GGA-PBEsol predicts that KSbSe2 in R-3m has an elastic stiffness c33 of 58.93 GPa, an elastic stiffness c44 of 24.10 GPa, a Poisson's ratio (Hill) of 0.257, a longitudinal acoustic velocity (polycrystalline average) of 3.770 km s⁻¹, a polycrystalline transverse sound velocity of 2.156 km s⁻¹ and an elastic-constant Debye temperature TD of 233.1 K. DFT-LDA gives ZrCuSiAs-type LaZnAsO in P4/nmm an average volume per atom of 18.0 Å³ per atom. DFT-LDA predicts that Cu2HgGeSe2Te2 in Fmm2 (+1.6% biaxial strain in the (010) plane, other dimensions held) has a density of electronic states g(E) within roughly 0.2 eV on either side of the Fermi level of 0.127 states/eV per atom, a strain energy of 5.523 meV per atom and a ⟨σ∥⟩ (tension positive) of 2.120 GPa. GGA-PBEsol predicts that SrMgGa3 in I-4m2 has an average volume per atom of 21.6 Å³ per atom. r2SCAN+rVV10 gives CoSF in P3m1, No. 156 a formation enthalpy of -1.25 eV/atom. WC predicts that HfGa2Al in I4/mmm, No. 139 has a density of electronic states g(E) within roughly 0.2 eV on either side of the Fermi level of 0.291 states/eV per atom and an average Fermi velocity of 7.091 10⁵ m/s. GGA-PBEsol gives SiPdGe in P-62m, No. 189 (remark: without LO-TO splitting) a maximum zone-center phonon frequency (no LO-TO splitting) of 313 cm⁻¹. HSE predicts that MgZnGeSe4 in I-4, No. 82 (on the lattice of ZnCdGeSe4) has a calculated energy band gap of 2.85 eV. DFT-LDA gives HfReSe2Te2 in P-6m2 a lowest zone-centre optic mode frequency (negative when imaginary) of 24.18 cm⁻¹. DFT-LDA gives CdMgS2 in P4/mmm, No. 123 (remark: without LO-TO splitting) a maximum zone-center phonon frequency (no LO-TO splitting) of 282 cm⁻¹. DFT-LDA predicts that In2AlP2As in Cm, No. 8 has a direction-averaged hole mass mh (harmonic mean) of 0.154 mₑ. LAK predicts that B1 germanium carbide has a density of electronic states g(E) within roughly 0.2 eV on either side of the Fermi level of 0.374 states/eV per atom, an average Fermi velocity of 6.981 10⁵ m/s and an energy per atom referenced to the R3m structure of 1013 meV per atom. r²SCAN predicts that AgZn2Ga in R3m, No. 160 (+1.12% shear strain between [1-100] and [11-20]) has a density of electronic states g(E) within roughly 0.2 eV on either side of the Fermi level of 0.263 states/eV per atom, an average Fermi velocity of 10.37 10⁵ m/s, a strain energy of 0.152 meV per atom and a σ_shear of 0.211 GPa. r²SCAN predicts that AuAgCl6 in P312, No. 149 has a lattice parameter along the a axis of 6.125 Å, a c lattice constant of 5.840 Å, a calculated density of 4.529 g cm⁻³, a mean nearest-neighbour (NN) spacing of 2.409 Å, a minimum first-shell distance around Cl of 2.379 Å and a longest center-to-vertex distance in the Cl coordination polyhedron of 2.623 Å. PBEsol+D3(BJ) predicts that Sr3SSe2 in P-3m1 has an average volume per atom of 27.7 Å³ per atom. PET-OMAD-S (machine-learned potential) predicts that CGe3Si8 in P3m1, No. 156 has an average volume per atom of 18.9 Å³ per atom.